First-principles data

Formula, Space group, Method, Compression modulus [GPa]
Sc₂AlY₃N₆, P2/m, PET-OMat-S (machine-learned potential), 168